DFT results

1. Li₄IrAuIn₂ (#187): vdW-DF-cx (remark: doubtful) mean density of states in a window of roughly ±0.2 eV centred on EF 0.402 states/eV per atom
2. MoWPt₄ (#12), ε_biax = +1.6% in the (100) plane, all other strains zero: DFT-r2SCAN mean density of states in a window of roughly ±0.2 eV centred on EF 0.569 states/eV per atom, ΔE vs. the undeformed cell 16.65 meV/atom, average in-plane normal stress (+ tensile, − compressive) 10.52 GPa
3. Cu₂NiSn (#123), ε = -4.5% along [110], all other strain components zero: r2SCAN+rVV10 mean density of states in a window of roughly ±0.2 eV centred on EF 0.384 states/eV per atom, average electron speed at the Fermi level 7.870 10⁵ m/s, ΔE vs. the undeformed cell 25.78 meV/atom, σ (uniaxial, tension positive) -15.22 GPa
4. Zr6RuSe (P-1): DFT-r2SCAN mean density of states in a window of roughly ±0.2 eV centred on EF 0.685 states/eV per atom
5. Zr₄HfSiN₂ (#187), (0001) biaxial strain, ε = +2.4%: HSE12s mean density of states in a window of roughly ±0.2 eV centred on EF 0.568 states/eV per atom
6. In₄BSb₂As₃ (#160): DFT-r2SCAN mean density of states in a window of roughly ±0.2 eV centred on EF 0.111 states/eV per atom
7. Cr₂PdTe₆ (#162): rev-vdW-DF2 mean density of states in a window of roughly ±0.2 eV centred on EF 0.444 states/eV per atom, electron spin polarization in an energy window around EF 34.52 %, maximum local spin moment 2.686 μB
8. PdNi2InSb (P3m1): LAK mean density of states in a window of roughly ±0.2 eV centred on EF 0.511 states/eV per atom
9. Rh7Al (Fm-3m): DFT (LDA) mean density of states in a window of roughly ±0.2 eV centred on EF 0.956 states/eV per atom
10. Mn₃Al₅ (#123): DFT-PBEsol mean density of states in a window of roughly ±0.2 eV centred on EF 0.728 states/eV per atom, electron spin polarization in an energy window around EF -78.44 %, Voigt–Reuss–Hill shear modulus 48.03 GPa, polycrystalline Young's modulus (Hill) 130.3 GPa, c11 177.9 GPa, c12 174.1 GPa
11. SrP (C2/m): DFT-PBEsol mean density of states in a window of roughly ±0.2 eV centred on EF 0.543 states/eV per atom
12. Cd₃In (#221), ε_biax = +2.4% in the (001) plane, all other strains zero: PBEsol+D3(BJ) mean density of states in a window of roughly ±0.2 eV centred on EF 0.379 states/eV per atom, average electron speed at the Fermi level 13.22 10⁵ m/s
13. FeCo₅Pd (#160), -0.8% [11-20] uniaxial strain: DFT-r2SCAN mean density of states in a window of roughly ±0.2 eV centred on EF 0.839 states/eV per atom, electron spin polarization in an energy window around EF -67.37 %, maximum local spin moment 2.827 μB
14. Hf₃FeIr₂ (#123): PBEsol+SOC (remark: doubtful) mean density of states in a window of roughly ±0.2 eV centred on EF 0.787 states/eV per atom
15. Mg2Sc2Li (I4/mmm), +1% biaxial strain in the (100) plane: MVS (remark: doubtful: the average over energy may be far from the value at the Fermi level itself, and can even change the other way) mean density of states in a window of roughly ±0.2 eV centred on EF 0.729 states/eV per atom
16. Ru₃AgCu₂ (#156): DFT-r2SCAN mean density of states in a window of roughly ±0.2 eV centred on EF 1.009 states/eV per atom
17. PtV2S6 (C2/m), +1% uniaxial strain along [010]: r2SCAN+D3(BJ) mean density of states in a window of roughly ±0.2 eV centred on EF 0.175 states/eV per atom, ΔE vs. the undeformed cell 0.931 meV/atom, σ (uniaxial, tension positive) 1.644 GPa
18. RuO2 (P42/mnm): r2SCAN+rVV10 mean density of states in a window of roughly ±0.2 eV centred on EF 0.510 states/eV per atom
19. Nb₄W₅Mo (#123), -2.4% [100] uniaxial strain: DFT-r2SCAN mean density of states in a window of roughly ±0.2 eV centred on EF 0.501 states/eV per atom, ΔE vs. the undeformed cell 11.14 meV/atom, σ (uniaxial, tension positive) -8.925 GPa
20. Cu₂Ni₃Sn₂ (#12), (001) biaxial strain, ε = -1.5%: DFT-r2SCAN mean density of states in a window of roughly ±0.2 eV centred on EF 0.518 states/eV per atom, ΔE vs. the undeformed cell 3.454 meV/atom, average in-plane normal stress (+ tensile, − compressive) -2.386 GPa
21. V₂Cu₃Ni₃ (#47), +3.6% [010] uniaxial strain: TASK mean density of states in a window of roughly ±0.2 eV centred on EF 0.961 states/eV per atom, electron spin polarization in an energy window around EF 89.92 %, maximum local spin moment 2.148 μB
22. Ti₃GeO (#221), lattice parameters set to Ti₃PbO values: DFT-r2SCAN mean density of states in a window of roughly ±0.2 eV centred on EF 0.690 states/eV per atom, electron spin polarization in an energy window around EF -9.31 %, Voigt–Reuss–Hill shear modulus 58.31 GPa, polycrystalline Young's modulus (Hill) 140.2 GPa, c11 172.3 GPa, c12 31.34 GPa
23. Co₅Ga₄Al (#123), +1.5% [110] uniaxial strain: r2SCAN+rVV10 (remark: doubtful: the average over energy may be far from the value at the Fermi level itself, and can even change the other way) mean density of states in a window of roughly ±0.2 eV centred on EF 0.557 states/eV per atom
24. YPd₂Zn (#194): rMS-RPBEl mean density of states in a window of roughly ±0.2 eV centred on EF 0.452 states/eV per atom, E − E(Pmma) -115.5 meV/atom